{"formula": "HfZrO4", "sg": "P-1", "case": "As on O's site, an ordered alloy, on the 2i site with 1 Hf + 2 Zr + 1 O neighbours at a mean 2.20 Å", "xc": "r²SCAN", "d_NN(As–Zr) at q = -1 [Å]": 2.44, "off-center distance of the As dopant, charge state -1 [Å]": 0.92}
{"formula": "ZrO2", "sg": "Pca21", "case": "interstitial As", "xc": "DD-RSH-CAM", "remark": "the guest may have taken a host atom's site; this charge state isn't settled", "d_NN(As–Zr) at q = -3 [Å]": 2.49}